Crystal; System; Theory; Remark; Transition level above valence band of Si0.5Ge0.5 (0/-1) [eV]
H interstitial at the interface of coherently strained Si0.5Ge0.5 on Si(001); d = 1.4 Å into Si from interface 1, 2-fold Si coordination for q = +1, 1-fold for q = -1; r²SCAN; "one site in one model; one charge is only metastable; the same calculation in HSE06 missed its lab check"; -0.15